Calculated properties

- the aqueous conversion of [Ba(C2H4NO2)(H2O)8]⁺ (capped square antiprismatic, singlet, ligand bound by 1 carboxyl O) to [Ba(C2H4NO2)(H2O)6]⁺ (capped trigonal prismatic, singlet, ligand bound by 1 carboxyl O), balanced by liquid water; ligand, in any protonation state: glycinate: ωB97M-V/SMD//B3LYP-D4 with 12 explicit outer waters and a learned potential's vibrations (remark: not checked against measurements; unsure by about 10 kJ/mol) standard Gibbs energy change at 25 °C 38.0 kJ/mol